Calculated properties

LuRe<sub>2</sub>SiC (Cmcm); DFT (PBE); heat of formation: -0.43 eV/atom
MoFeIr2B2 (Pmn21); DFT (PBEsol); heat of formation: -0.22 eV/atom
TiCoSi (Pnma); LAK (remark: doubtful: it includes the strain energy of another functional's geometry); heat of formation: -0.62 eV/atom
BaMgF<sub>2</sub>I<sub>2</sub> (Cm); RPBE; heat of formation: -2.58 eV/atom
WZrSSe<sub>3</sub> (P3m1); r2SCAN+rVV10 (remark: doubtful: it includes the strain energy of another functional's geometry); heat of formation: -0.95 eV/atom
TaW<sub>3</sub>Si<sub>3</sub>Ge (Pmm2); PET-MAD-S 1.6 (machine-learned potential); heat of formation: 0.11 eV/atom
NaSrIn3P4 (P-43m); DFT (r2SCAN); heat of formation: -0.43 eV/atom
ZrSeTe (P-6m2); rev-vdW-DF2; heat of formation: -0.98 eV/atom
half-Heusler ScAuSn (F-43m); SCAN; heat of formation: -1.06 eV/atom
Pd3Pt3GeSi2 (P-6); DFT (PBEsol); heat of formation: -0.70 eV/atom
KLaTi<sub>2</sub>O<sub>6</sub> (Amm2); DFT (r2SCAN) (remark: doubtful: it includes the strain energy of another functional's geometry); heat of formation: -3.38 eV/atom
CsCl-type MgAg; DFT (PBE); heat of formation: -0.24 eV/atom; vs measured: formation enthalpy -37.6 kJ/mol (B2)
CdNiO<sub>2</sub> (P3m1); DFT (r2SCAN); heat of formation: -0.90 eV/atom
Ba<sub>2</sub>PbSnO<sub>6</sub> (Fm-3m); DFT (PBE); heat of formation: -1.91 eV/atom
In<sub>2</sub>Ga<sub>3</sub>AlN<sub>6</sub> (Pm); PET-OMat-S (machine-learned potential); heat of formation: -0.41 eV/atom
Sr2HfSnO6 (I4/m); RPBE (remark: doubtful: it includes the strain energy of another functional's geometry); heat of formation: -2.56 eV/atom
Ge<sub>2</sub>HfN<sub>4</sub> (Cc); SCAN (remark: doubtful: it includes the strain energy of another functional's geometry); heat of formation: -0.63 eV/atom
Ti2C (Fd-3m); PET-OMat-S (machine-learned potential); heat of formation: -0.67 eV/atom
Ni<sub>3</sub>Al<sub>4</sub> (C2/m); AM05 (remark: doubtful: it includes the strain energy of another functional's geometry); heat of formation: -0.52 eV/atom
Ba2AgAuBi2 (P-6m2); PET-OMat-S (machine-learned potential); heat of formation: -0.70 eV/atom
Li<sub>2</sub>AgSn<sub>2</sub> (I4<sub>1</sub>/amd); DFT (PBEsol); heat of formation: -0.35 eV/atom
CaLaInO<sub>4</sub> (I4mm); DFT (PBE); heat of formation: -2.43 eV/atom
MnPS<sub>3</sub> (C2/m); MACE-MPA-0 (machine-learned potential) (remark: doubtful: it includes the strain energy of another functional's geometry); heat of formation: -0.39 eV/atom
HfZrTiN<sub>3</sub> (P3m1); LAK (remark: doubtful: it includes the strain energy of another functional's geometry); heat of formation: -1.80 eV/atom
Lu<sub>2</sub>Pt<sub>8</sub>GaSb (R3m); MACE-MPA-0 (machine-learned potential); heat of formation: -0.70 eV/atom
HfC (P6<sub>3</sub>mc); PET-OMAD-S (machine-learned potential); heat of formation: -0.28 eV/atom; vs measured: HfC (cubic, Fm-3m): formation enthalpy -218.8 kJ/mol (298 K)
AlBN<sub>2</sub> (R32); rev-vdW-DF2; heat of formation: -1.02 eV/atom
TiSi<sub>2</sub> (Immm); DFT (PBEsol); heat of formation: -0.50 eV/atom; vs measured: TiSi2 (Fddd): formation enthalpy -42.9 kcal/mol, or -0.62 eV/atom (298 K)
RuSi<sub>2</sub> (Fm-3m); DFT (PBEsol); heat of formation: -0.30 eV/atom; vs measured: RuSi2 (phase not stated): formation enthalpy -16 kcal/mol, or -0.231 eV/atom (298 K)
Au3Ag4In5 (Cm); optB88-vdW; heat of formation: -0.04 eV/atom
CdSnN<sub>2</sub> (R3m); DFT (PBE); heat of formation: 0.40 eV/atom
LiPdGa2 (Fm-3m); MACE-MPA-0 (machine-learned potential); heat of formation: -0.53 eV/atom